At the DFT-PBEsol level, Ga5PBi3Sb (No. 160) shows a density of electronic states g(E) within roughly 0.2 eV on either side of the Fermi level of 0.119 states/eV per atom. At the DFT-PBEsol level, Sc2Pd2AgAu (No. 38) shows a formation enthalpy of -0.7 eV/atom. According to DFT-PBEsol, Cu8SF6 (No. 148) has a lowest zone-center optical phonon frequency (negative if imaginary) of 58.47 1/cm. According to MACE-MPA-0 (machine-learned potential), Sc3Rh2Ag (P4/mmm) (remark: without LO-TO splitting) has a maximum zone-center phonon frequency (no LO-TO splitting) of 231 1/cm.